First-principles data

Compound & Space group & System & Method & Remark & Result \\
\hline
γ-TiCu & - & at a pressure of 6 GPa & PBE & - & minimum optical phonon frequency ω_min at the Γ point (imaginary modes negative) 185.7 cm-1 \\
Pb4SeSTe2 & P2/m & - & WC & doubtful & direction-averaged hole mass m_h (harmonic mean) 0.102 m0 \\
C & - & sheet, +1.2% biaxial strain in its plane & AIREBO (force field) & - & minimum optical phonon frequency ω_min at the Γ point (imaginary modes negative) 513.5 cm-1 \\
YAlGa2N4 & I-4 & +1.6% [001] uniaxial strain, lateral dimensions fixed & PBEsol & - & direction-averaged hole mass m_h (harmonic mean) 1.802 m0; strain energy E_s 1.774 meV per atom; stress along the uniaxial loading direction (positive for tension) 2.993 GPa \\
rock-salt SnSb & - & +1% [001] uniaxial strain, lateral dimensions fixed & LDA & - & density of electronic states g(E) within roughly 0.2 eV on either side of the Fermi level 0.443 states/eV per atom; average Fermi velocity 13.61 10⁵ m/s; strain energy E_s 1.063 meV per atom; stress along the uniaxial loading direction (positive for tension) 1.434 GPa \\
MoN & P63/mmc & +2% biaxial strain in the (0001) plane, other dimensions held & PBE+rVV10L & - & density of electronic states g(E) within roughly 0.2 eV on either side of the Fermi level 0.426 states/eV per atom \\
Pb2ZrTiO6 & P4/mmm & - & PBE & - & minimum optical phonon frequency ω_min at the Γ point (imaginary modes negative) -231.9 cm-1 \\
cubic perovskite BaMoO3 & - & - & PET-OMat-S (machine-learned potential) & - & cell volume per atom 14.2 Å3/atom \\
MgSiN2 & P-6m2 & - & revTPSS & - & density of electronic states g(E) within roughly 0.2 eV on either side of the Fermi level 0.577 states/eV per atom; average Fermi velocity 2.121 10⁵ m/s \\
SiSSe & P3m1 & - & LDA & - & direction-averaged hole mass m_h (harmonic mean) 0.513 m0; Voigt–Reuss–Hill shear modulus 31.30 GPa; E_Hill 76.38 GPa; C11 192.7 GPa; C12 44.94 GPa \\
In2GaAlSe6 & - & ultrathin sheet & PBE & - & direction-averaged hole mass m_h (harmonic mean) 0.470 m0 \\
KNa2PS4 & I-42m & - & r2SCAN & - & minimum optical phonon frequency ω_min at the Γ point (imaginary modes negative) 70.26 cm-1 \\
WMoSe2Te2 & P-6m2 & - & PBE+D3(BJ) & - & lattice parameter a 3.388 angstrom; unit cell dimension c 13.21 angstrom; calculated density 8.766 g/cc; mean distance to the closest neighbouring atom 2.630 angstrom; minimum first-shell distance around W 2.709 angstrom; longest W–neighbour distance in the first coordination sphere 2.709 angstrom \\
InGaPAs & C2 & C2 order & PBE & - & E_form -0.28 eV per atom \\
CuAu-I-type Ga2SbAs & - & sheared by +2.25% between the [110] and [001] axes & PBE & without LO-TO splitting & highest-frequency Γ mode without LO–TO splitting 226 cm-1 \\
AlB3N4 & P-6m2 & at a pressure of 6 GPa & rVV10 & - & theoretical E_g^dir 3.585 eV \\